Computed values

Q: What does r²SCAN on HSE06 geometries give for Tc on the Al site in alpha-aluminum(III) oxide (space group No. 167) (charge +2, spin 1, about C1 symmetry, nucleus: Tc with 6 O at 1.85 to 1.99 Å, part of the defect and with the most spin)?
A: The spin density integrated over the atom's Voronoi cell is 1.524 electrons.

Q: What does r²SCAN on HSE06 geometries give for the B-Si pair (B_{C}–Si_{C}) in 4H-carborundum (4H polytype, charge 0, spin 1/2, on the quasi-cubic site of C and the quasi-cubic site of C, about C1 symmetry, nucleus: Si with 4 Si at 2.16 to 2.20 Å, part of the defect, 2.95 Å from the atom with the most spin)?
A: The spin density integrated over the atom's Voronoi cell is 0.174 electrons.

Q: What does PBEsol on HSE06 geometries give for the N-N pair (N_{O}–N_{O}) in baddeleyite (zirconium(IV) oxide) (charge -1, spin 1/2, on the O site with 4 Zr at a mean 2.21 Å and the O site with 4 Zr at a mean 2.21 Å, about Ci symmetry, nucleus: Zr with 5 O at 2.07 to 2.30 Å and 2 N at 2.12 to 2.26 Å, 2.12 Å from the atom with the most spin, mean of 2 alike) (remark: this charge is never the stable one)?
A: The spin density integrated over the atom's Voronoi cell is 0.007 electrons.

Q: What does HSE give for Mn on the Hf site in ordered Hf0.5Zr0.5O2 (space group No. 7) (polar orthorhombic phase, Hf and Zr in alternate (001) planes, charge -1, spin 2, about C1 symmetry, nucleus: Hf with 7 O at 2.04 to 2.28 Å, 3.69 Å from the atom with the most spin, mean of 2 alike)?
A: The spin density integrated over the atom's Voronoi cell is 0.002 electrons and the d-orbital spin population in the atom's PAW sphere is 0.003 electrons.